Calculated properties

Task: estimate the ωB97X-D3(BJ) result for gas-phase ligand exchange between TiHI₃ and AlH₃ to form TiH₂I₂ and AlH₂I.
Answer: Ti-I distance (reacting bond in the first reactant) 2.49 Å, Ti-I Mayer bond order (reacting bond in the first reactant) 1.28, Hirshfeld charge on the Ti in the first reactant 0.24 e, Al-H distance (reacting bond in the second reactant) 1.59 Å, Al-H Mayer bond order (reacting bond in the second reactant) 0.95 and Hirshfeld charge on the Al in the second reactant 0.49 e